{"formula": "zinc beryllium telluride (ZnBeTe₂)", "sg": "P4/nmm, tetragonal", "xc": "r2SCAN+rVV10", "V/N [A^3/atom]": 24.4}